First-principles data

Calculations on tetragonal (P42/nmc) ZrO2 with Gd on 12.5% of the cation sites, Ce on 6.25% of the cation sites and compensating vacancies on 3.12% of the O sites (stress-free, one quasi-random Zr26Gd4Ce2O62 cell) with PBEsol (remark: the same calculation in r2SCAN+rVV10 missed its lab check) yield an energy relative to the monoclinic phase of -30.6 meV per formula unit.
Calculations on the Si(OH)₃-NH₂ + H2O reaction in aqueous solution (Si–N cleavage, silicon nitride cluster model) (associative reaction in pure water with 6 more waters included explicitly) with PBE0-D3(BJ)/SMD//B3LYP-D4 (remark: this method missed its lab check; ωB97M-V's Si-N barriers are far below those from measured etch rates) yield an overall free-energy barrier ΔG‡ (25 °C, largest climb from the reactants or any earlier minimum) of 39.5 kJ mol⁻¹ and a log10 of the reaction rate per bond in 1/s from the Eyring equation for pure water at 25 °C of 5.9.
With r²SCAN ΔSCF on r²SCAN+rVV10 geometries, we obtain for a surface Ge atom (bonded to 3 Ge, and to Si of the adsorbate; 0.4 Å below the adsorbate-free surface's top heavy atom) beside reacted trisilylamine (split into H8NSi3 (on Ge) and H (on Ge)) on bare (100)-oriented germanium surface with asymmetric dimers in a primitive (2×2) pattern (0.78 nm⁻² coverage) (remark: its lab check passed, but had no case like this; a 3p hole stands in for the 3d one; other products may be lower) a Ge 3d5/2 core-level binding energy (CLBE, from the surface's pre-adsorption vacuum level, aligned to one measured peak) of 33.89 eV, a Ge 3d5/2 binding energy shift relative to the substrate peak of 0.10 eV, a ΔBE_initial(Ge 3d5/2) vs. substrate peak of 0.00 eV and a core-hole screening contribution to the Ge 3d5/2 BE shift relative to the substrate signal of 0.10 eV.
With harmonic transition-state theory on optB88-vdW//rev-vdW-DF2, we obtain for Pt(CH₃)₂(CO)₂* -> Pt(CH₂)(CH₃)(CO)₂* + H* on PtSi(011) with Si termination, in the b < a < c setting (remark: the same calculation in rev-vdW-DF2 missed its lab check on barriers; the barrier may be too low, as DFT didn't follow the whole path; it probably has a faster way to split) a lg(k_fwd/s⁻¹) at 200 °C of 5.0, a lg(k_fwd/s⁻¹) at 300 °C of 6.2, a lg(k_fwd/s⁻¹) at 400 °C of 7.1, a log10(k_rev/s⁻¹) at 300 °C, per site at unit coverages of -1.0 and a log10 of the probability of reaction per surface impingement from the gas at 300 °C of -0.1.
With r²SCAN+rVV10, we obtain for a free-standing (110) film of 8 cation layers cut from zinc blende (F-43m) ZnO (indexed on a 4.5 × 4.5 × 4.5 Å cell, bare) (remark: the same calculation in HSE06 missed its lab check; the k-mesh can miss a band edge) an ionization energy from the bulk VBM averaged over both surfaces of 6.23 eV.
With transition-state theory on HSE06-D3(BJ)//r²SCAN+rVV10, we obtain for the reaction O-H* + MoO2Cl2 → O-MoO2Cl* + HCl on hydroxylated monoclinic HfO₂(1̄11) slab with a terminal OH density of 2.3 nm⁻² and a bridging OH density of 2.3 nm⁻² (1.31 nm² periodic slab, gas held at 10 Pa) (remark: r2SCAN+rVV10 missed its lab check on sticking probabilities; a lower path may exist; with estimated vibrations) an Arrhenius parameter Ea for the rate constant from the adsorbed state at 250 °C of 0.52 eV, a log10[k(250 °C)/s⁻¹] for the adsorbed precursor state reacting of 9.2, a decadic logarithm of the reverse reaction rate constant, k in s⁻¹, at 250 °C of 8.8 and a log10 of the fraction of impinging molecules that react at 250 °C of 0.0.
With ωB97M-V//PBE0-D3(BJ), we obtain for gaseous IrI3 (remark: a ground state's spin is unsure) a relative energy of the singlet state with respect to the triplet of 2.1 kJ mol⁻¹ and an energy of the quintet relative to the triplet of 21.4 kJ/mol.
Calculations on a surface N atom (bonded to 2 H and Si, and to Hf of the adsorbate; 0.1 Å above the adsorbate-free surface's top heavy atom) beside the adsorbed product of the step N-Hf(NH2)(NMe2)2* + NH3 → N-Hf(NH2)2(NMe2)* + HNMe2 (earlier: Hf(NMe2)4 binds at N-H and loses NMe2 as HNMe2, then NH3 replaces the grafted group's NMe2 with NH2, releasing HNMe2) on (0001) face of beta-Si₃N₄ bearing 6.0 NH₂ and 6.0 NH species per square nanometre (0.67 nm⁻² coverage) with PBEsol ΔSCF on r²SCAN+rVV10 geometries (remark: its lab check passed, but had no case like this; the product may have lower forms) yield a N 1s core-level binding energy (CLBE, from the surface's pre-adsorption vacuum level, aligned to one measured peak) of 402.60 eV and a N 1s binding energy shift relative to the substrate peak of 2.05 eV.
With ωB97M-V/SMD//B3LYP-D4 with no outer waters, we obtain for the aqueous conversion of [Zn(C6H5O7)(OH)(H2O)]²⁻ (distorted trigonal bipyramidal, singlet, ligand bound by 1 alcohol OH and 2 carboxyl O, protonated at coordinated alcohol O) to [Zn(C6H5O7)(OH)(H2O)2]²⁻ (square pyramidal, singlet, ligand bound by 1 alcohol OH and 1 carboxyl O, protonated at coordinated alcohol O) (balanced by liquid water; ligand, in any protonation state: citrate) (remark: not checked against measurements) a ΔG⦵ at 25 °C of 29.1 kJ mol⁻¹.
Calculations on a (100) superlattice of rutile TiO2 and HfO2 (1 and 3 cation planes in turn, stress-free, space group P2) with r²SCAN+rVV10 (remark: not checked against measurements) yield a fraction of O character at the top of the valence band of 0.99, a fraction of Ti character at the bottom of the conduction band of 0.79, a fraction of Hf character at the bottom of the conduction band of 0.11 and a fraction of O character at the bottom of the conduction band of 0.10.
With RPBE//rev-vdW-DF2, we obtain for the reaction 20 Mo(s) + Mo(CH2CHCH2)Cp(CO)2(g) → 10 Mo2C(s) + MoO2(s) + 5 H2(g) (remark: this method missed its lab check, putting depositions too far uphill) a reaction energy without zero-point or thermal corrections of -5.31 eV, a reaction Gibbs energy at 200 °C with all gaseous species at partial pressures of 1 bar of -8.34 eV, a reaction Gibbs energy at 300 °C with all gaseous species at partial pressures of 1 bar of -8.69 eV and a reaction Gibbs energy at 400 °C with all gaseous species at partial pressures of 1 bar of -9.06 eV.
With LAK, we obtain for cubic Hg3 Tl1 (Pm3̄m) (r2SCAN-relaxed structure) a Fermi velocity averaged over the Fermi surface of 12.6 ×10⁵ m/s.
With r²SCAN with a full core hole, we obtain for an O atom (neighbours Zn at 1.96 Å (which has 4 O), Zn at 2.06 Å (5 O), In at 2.11 Å (4 O), In at 2.17 Å (6 O)) in amorphous In-Ga-Zn oxide (In:Ga:Zn = 2:1:2) (defect-free, quenched sample 1, 1 eV broadening, energy scale calibrated to ZnO's measured peak) (remark: not checked against measurements; a learned potential made the glass) an O K-edge σ_abs at peak 1 of 2 of 1.23 Mb and a σ_peak (O K-edge, 2nd of 2 peaks) of 0.55 Mb.
Calculations on the surface reaction CCHCHO(ads) + O(ads) → CCHCO(ads) + OH(ads) on Ru(0001) with optB88-vdW//rev-vdW-DF2 (remark: the same calculation in rev-vdW-DF2 missed its lab check) yield a barrier height from the separately adsorbed reactants of 1.82 eV.
With r²SCAN+rVV10, we obtain for Ti_4 on 2D hexagonal BN (monolayer) (lowest-energy 3D or upright configuration) a smallest Ti-Ti separation within the cluster of 2.50 Å, a nearest-neighbour distance to surface N of 2.16 Å, a total Bader charge of the cluster of 1.46 e, a cluster-projected net spin moment, Hirshfeld scheme of 1.9 μB and a cluster–support adhesion energy, E_adh (gas-phase cluster fixed in the adsorbed geometry as reference, positive for binding) of 2.51 eV.
Calculations on an O atom (neighbours Zn at 1.89 Å (which has 3 O), In at 2.18 Å (5 O), In at 2.27 Å (5 O), In at 2.27 Å (5 O); 2.61 Å from the defect) at an O vacancy (charge +2; the missing O was bonded to 2 In and 2 Zn; nearest metals Zn at 2.3 Å, In at 2.6 Å, Zn at 2.8 Å, In at 2.8 Å and Ga at 3.1 Å) in amorphous 5:1:3 indium-gallium-zinc oxide (broadening = 1 eV, energy calibrated to expt. ZnO peak) with LAK with a full core hole on r²SCAN geometries (remark: not checked against measurements; a learned potential made the glass; includes a lasting rearrangement of the glass) yield an O K-edge σ_abs at peak 1 of 3 of 1.23 Mb, a σ_peak (O K-edge, 2nd of 3 peaks) of 0.74 Mb and an oxygen K-edge X-ray absorption cross section at peak 3 of 3 of 0.47 Mb.